When CuHf15SiTi47 (space group Pm) is calculated with r2SCAN meta-GGA, the magnetic moment is 0.00 μB/atom. We ran r2SCAN meta-GGA on Sc7Ge2B10Bi (space group P3m1) and found that its magnetic moment is 0.00 μB/atom. We ran r2SCAN+rVV10 on SeSiSr4Te (space group Cc) and found that its magnetic moment is 0.00 μB/atom. We ran DFT-LDA on YPd5Hg2 (space group I4/mmm) and found that its magnetic moment is 0.00 μB/atom. When B15Cu16S32Tc (space group P-4) is calculated with HSEsol, the magnetic moment is 0.00 μB/atom. We ran r2SCAN meta-GGA on MgZnSe2 (space group Pmc21) and found that its magnetic moment is 0.00 μB/atom. We ran r2SCAN meta-GGA on BMn5Si3 (space group P6_3/mcm) and found that its magnetic moment is 1.39 μB/atom. We ran r2SCAN+rVV10 on Sr9C28O6 (space group P-3) and found that its magnetic moment is 0.00 μB/atom. We ran optB86b-vdW on HHf3Se2 (space group Imm2) and found that its magnetic moment is 0.00 μB/atom. When GaHgSr2 (space group Fm-3m) is calculated with r2SCAN meta-GGA, the magnetic moment is 0.00 μB/atom. When AgCl6CuRe (space group R3) is calculated with r2SCAN+rVV10, the magnetic moment is 0.00 μB/atom. When MgW5O16 (space group Pc) is calculated with r2SCAN+U, the magnetic moment is 0.00 μB/atom. We ran r2SCAN meta-GGA on Ge2Ni2P (space group P2_1/m) and found that its magnetic moment is 0.00 μB/atom. When Sc2Ge2Te5 (space group P-3m1) is calculated with r2SCAN meta-GGA, the magnetic moment is 0.00 μB/atom. When F4H8In3O8Tl (space group P-1) is calculated with HSE06+D3, the magnetic moment is 0.00 μB/atom. When Th3Co3Sn4 (space group I-43d) is calculated with r2SCAN meta-GGA (remark: the magnetic order is undecided), the magnetic moment is 0.00 μB/atom. We ran r2SCAN meta-GGA on AlGaSc2Te6 (space group P2_1/m) and found that its magnetic moment is 0.00 μB/atom. When AlF8Ga2Rb (space group Cmme) is calculated with r2SCAN+rVV10, the magnetic moment is 0.00 μB/atom. We ran r2SCAN+D4 on Bi4Te2Y (space group R-3m) and found that its magnetic moment is 0.00 μB/atom. When TlHfO(AsO4) (space group P21/c) is calculated with r2SCAN meta-GGA, the magnetic moment is 0.00 μB/atom. When Br3GaNi12Te20 (space group P-3m1) is calculated with r2SCAN+rVV10, the magnetic moment is 0.00 μB/atom. When NaCl-type magnesium selenide is calculated with DFT-LDA, the magnetic moment is 0.00 μB/atom. When Ra3Pb6Te2Se7 (space group P-31m) is calculated with r2SCAN+rVV10, the magnetic moment is 0.00 μB/atom. When AgAu3Sc4O8 (space group R-3m) is calculated with DFT (PBEsol), the magnetic moment is 0.00 μB/atom.